When the band of the O-H stretch of OH bonded to two Hf (one mode per cell) at the reacting site before the step O-H* + SiMe3(NMe2) → O-SiMe3* + HNMe2 on hydroxylated (001) face of monoclinic-phase HfO2 with bridge-bonded OH at an areal density of 7.6 nm⁻² (A_cell = 1.1 nm²) is calculated with r2SCAN+rVV10 (remark: not checked against measurements), the IR band intensity per simulation cell (electric field along the surface normal) is 11 km/mol. We ran DFT (PBEsol) on the band of the N-H stretch of weakly hydrogen-bonded NH bonded to two Si (one mode per cell) on amorphous Si3N4 with 4.3 F and 4.3 NH per nm² (A_cell = 1.2 nm²) (remark: not checked against measurements; one small patch, and a learned potential made the glass) and found that its IR band intensity per simulation cell (electric field along the surface normal) is 17 km/mol. We ran rev-vdW-DF2 on the band of the torsion of OH bonded to Hf (one mode per cell) at the reacting site before the step Hf-O-H* + ZrCl4 → Hf-O-ZrCl3* + HCl (earlier: HfCl4 binds at O-H and loses Cl as HCl, then H2O replaces the grafted group's Cl with OH, releasing HCl (three times)) on (101)-oriented alpha-cristobalite SiO2 with 4.9 Q3 Si-OH surface sites per nm² (A_cell = 1.6 nm²) (remark: not checked against measurements; less sure, as it couples to atoms that were held) and found that its IR band intensity per simulation cell (electric field along the surface normal) is 17 km/mol. We ran r2SCAN+rVV10 on the band of the Ge-Si stretch of SiH2 bonded to Ge and Si (one mode per cell) at the reacting site after the step Si2H6(g) → Si2H5* + H* (at neighbouring atoms of two dimers in one row (bare Ge and bare Ge)) on adsorbate-free Ge(001)-(2x1) (A_cell = 2.6 nm²) (remark: not checked against measurements; this method's intensities are noisy on Si and Ge, and weak ones by twofold or more; the product may have lower forms) and found that its IR band intensity per simulation cell (electric field along the surface normal) is 0.3 km/mol. When the band of the Si-H stretch of SiH bonded to three Si (2 modes per cell) at the reacting site before the step Cl* + H* → HCl(g) (at two bonded surface atoms (Si-Cl and Ge-H)) on otherwise H-covered Si(110) (1.3 nm² cell) is calculated with DFT (PBEsol) (remark: not checked against measurements), the IR band intensity per simulation cell (electric field along the surface normal) is 11 km/mol. When the band of the bend of OH bonded to three La (mixed with the bend of OH bonded to two La; the 5th highest in wavenumber of 6 such; 6 modes per cell) on hydroxylated hexagonal La2O3(0001), with 10.0 OH per nm² (1.2 nm² cell) is calculated with DFT (PBEsol) (remark: not checked against measurements; one of several forms of this termination), the IR band intensity per simulation cell (electric field along the surface normal) is 21 km/mol. When the band of the N-H stretch of hydrogen-bonded NH bonded to Al and Hf (one mode per cell) at the reacting site after the step N-H* + HfCl4 → N-HfCl3* + HCl on AlN(10-10), with one NH2 on each top Al and one H on each top N (0.9 nm² cell) is calculated with HSE06-D3(BJ) (remark: not checked against measurements; the product may have lower forms), the IR band intensity per simulation cell (electric field along the surface normal) is 11 km/mol. When the band of the O-H stretch of hydrogen-bonded OH bonded to two Al (one mode per cell) at the reacting site before the step O-H* + SiMe3Cl → O-SiMe3* + HCl on hydroxylated α-Al2O3(0001), with 15.3 bridging OH per nm² (1.4 nm² cell) is calculated with DFT (PBEsol) (remark: not checked against measurements; rough, from few k-points), the IR band intensity per simulation cell (sum over both field directions parallel to the surface) is 700 km/mol. When the band of the symmetric Si-Cl stretch of Cl bonded to Si (mixed with the Si-Si stretch of SiH bonded to two Cl and Si; one mode per cell) at the reacting site after the step SiH2Cl2(g) → SiHCl2* + H* (at the two atoms of one dimer (bare Si and bare Si)) on clean Si0.5Ge0.5(001)-2×1 (A_cell = 2.5 nm²) is calculated with DFT (PBEsol) (remark: not checked against measurements; the product may have lower forms; rough, from few k-points), the IR band intensity per simulation cell (sum over both field directions parallel to the surface) is 12 km/mol.